Q: What does RPBE give for tungsten grain boundary diffusion in fcc rhodium at the Σ9 (221)[1-10] symmetric tilt GB (remark: the same calculation in r2SCAN missed its lab check)?
A: The ΔE for moving the solute from its most stable bulk Rh site to the segregation site (negative = downhill) is -0.15 eV.